First-principles data

| formula | space group | system | functional | lattice thermal conductivity along c at 300 K by the Boltzmann equation in HSE06 [W/(m K)] |
|---|---|---|---|---|
| Al4GeSiAs4 | R3m, No. 160 | temperature: 300 | HSE06 | 59.08 |
| Lu2WO6 | P2/c, No. 13 | temperature: 300 | HSE06 | 4.48 |
| CsCuO | I4/mmm, No. 139 | temperature: 300 | HSE06 | 0.88 |
| Zr4TeO11 | P-1, No. 2 | temperature: 300 | HSE06 | 3.01 |